DFT results

Crystal, Space group, Case, Theory, Remark, Result
HI on the TMM-covered Ru(0001) surface (2.9 TMM nm⁻²), -, "1.02 nm² cell, tmm: trimethylenemethane", r2SCAN+rVV10//rev-vdW-DF2, the same calculation in rev-vdW-DF2 missed its lab check on clean surfaces, adsorption energy E_ads (negative = bound) -0.24 eV
monoclinic gallium(III) oxide, -, "P at the O position, 3-fold Ga-coordinated O site, mean distance 1.87 Å, total magnetic moment 1 μB for q = +2 and 0 μB for q = +1, metastable configuration for q = +2", DD-r2SCAN, "one charge is never the lowest (negative U); such barriers missed their lab check, and real ones can be far lower", "classical thermal barrier for electron capture from the 1D configuration-coordinate model, starting charge state +2 1.15 eV; Marcus barrier for electron capture in charge state +2 1.47 eV"
silicon nitride, "P31c, #159", "α-Si3N4-type, uniaxial tension along [10-10], other stresses relaxed", RPBE, -, true stress at 15% elongation 45.1 GPa; true stress at 16.9% elongation 47.2 GPa; true stress at 17.5% elongation 47.1 GPa; true stress at 18.1% elongation 46.8 GPa; true stress at 18.8% elongation 39.5 GPa
gaseous Mo(HCOO)CpCl2, -, -, ωB97M-V//ωB97X-D3(BJ), -, spin multiplicity of the ground state 3
diamond (carbon), -, "substitutional Ru, charge +1, spin 1/2, about D2d symmetry, nucleus: C with 4 C at 1.53 to 1.55 Å, 3.92 Å from the atom with the most spin, mean of 4 alike", HSE, -, A(¹³C) principal value (smallest in magnitude) 2.85 MHz; principal ¹³C hyperfine coupling constant of intermediate magnitude 2.98 MHz; A(¹³C) principal value (largest in magnitude) 6.13 MHz; core spin-polarisation contribution to the ¹³C Fermi contact term -0.72 MHz
"Si(100)-(2×1) with every dimer capped by one OH and one H, the OH groups aligned on one side of the row", -, "N atom (in a molecule with no bond to the surface; bonded to 3 H; accepting an H bond from O, donating an H bond to O) of intact adsorbed NH3, at a coverage of 0.85/nm²", HSE06 ΔSCF on r2SCAN+rVV10 geometries, "the surface is metastable, as it has a lower form", "N 1s core ionization energy (relative to the vacuum level of the surface with no adsorbate, calibrated using one experimental peak) 404.20 eV"
bare W(110), -, "band of the C-C stretch of CH bonded to two C and Ru (mixed with the bend of CH bonded to two C and Ru; the higher in wavenumber of 2 such; 2 modes per cell) at the reacting site after the step RuCp2 → Ru(C5H5)* + C5H5*, 1.1 nm² cell", GGA-PBEsol, such values missed their lab check in r2SCAN+rVV10; the product may have lower forms, intensity-weighted band center in the harmonic approximation 1352 cm-1
atomic Cl adsorbed on Al/Cu-terminated η2-CuAl(001) (axes b < c < a), -, -, rev-vdW-DF2, this method missed its lab check, adsorption energy E_ads (negative = bound) -4.06 eV; formation energy with HCl(g) and H2(g) as reference states -1.78 eV
bond-switching model of amorphous SiO2 at normal density, -, one Cl2 molecule, transition-state theory on r2SCAN on r2SCAN+rVV10 geometries, not checked against measurements; the glass is a bond-switching model; uncertain by an order of magnitude or more; a real film may be far more permeable, "median log10 gas permeability over 5 cells (mol·m⁻¹·s⁻¹·Pa⁻¹, dilute limit, 200 °C) -38.0; median log10 gas permeability over 5 cells (mol·m⁻¹·s⁻¹·Pa⁻¹, dilute limit, 400 °C) -31.4; median log10 gas permeability over 5 cells (mol·m⁻¹·s⁻¹·Pa⁻¹, dilute limit, 900 °C) -24.6"
zinc-blende GaAs, F-43m, "Cl on As's site, charge +2", HSE06 (partly with r2SCAN force constants) + T-matrix, "not checked against measurements; the defect's scattering is probably a little low; a charged defect's resonance can depend on the cell's size; rough, as a distortion around the defect is nearly unstable", "lowest resonance frequency in phonon scattering from the phase shifts, including broad resonances 1.4 THz"
bond-breaking step Al(C2H5)3* → Al(C2H5)2* + C2H5* on the Al/Cu-terminated (101) slab of θ-CuAl2, -, -, RPBE//rev-vdW-DF2, this method puts whole depositions too far uphill, "surface reaction energy ΔE, each adsorbate in its own cell -0.51 eV"
Hf0.5Zr0.5O2 in the polar orthorhombic (Pca2₁) phase with anion-site C (1.56%) and compensating vacancies on 1.56% of the O sites, -, "cell and ions relaxed to zero stress, single Hf16Zr16CO62 SQS cell", DFT-LDA, not checked against measurements, "isotropic aggregate bulk modulus, (KV + KR)/2 235 GPa; arithmetic mean of the Voigt and Reuss shear moduli 107 GPa"
"vacancy-compensated Tb-doped Pca2₁ HfO2, Tb on 12.5% of cation sites and vacancies on 3.12% of O sites", -, "stress-free boundary conditions, one quasirandom Hf28Tb4O62 simulation cell, whole-cell polarization switching that swaps polar and spacer layers", DFT-LDA, the same calculation in r2SCAN+rVV10 missed its lab check; real films switch at far lower fields, intrinsic Ec from the steepest slope of the path (forward) 8.3 MV/cm; backward intrinsic coercive field (maximum-slope estimate from the switching path) 2.9 MV/cm
baddeleyite (zirconium dioxide), -, "W at the Zr position, charge -1, spin 3/2, about C1 symmetry, nucleus: O with 3 Zr at 2.14 to 2.25 Å and 1 W at 2.15 Å, 2.15 Å from the atom with the most spin", r2SCAN on HSE06 geometries, in a test radical the isotropic part was over 25% off the all-electron value, isotropic hyperfine parameter a for ¹⁷O -1.71 MHz; ¹⁷O dipolar hyperfine coupling T (A∥ = a_iso + 2T) 1.08 MHz
InGaZnO4 (R3m) with [W_Ga] = 4.9×10²⁰ cm⁻³ (4% of all Ga sites), -, "separate Ga and Zn layers, neutral dopants (periodic supercell), pristine r2SCAN lattice, site symmetry 3m, spin-orbit coupling excluded", r²SCAN, "not checked against measurements; another form is close in energy, and other methods may prefer it; one dopant per cell can't show mixed charge states", number of free electrons per dopant atom 1
"zinc-blende-type ZnO alloyed with Ti, with cation-site fractions of 4.17% Ti and 4.17% compensating vacancies", -, "cell and ions relaxed to zero stress, single Zn44Ti2O48 SQS cell", DFT-LDA, not checked against measurements, energy above the wurtzite phase 15.0 meV per formula unit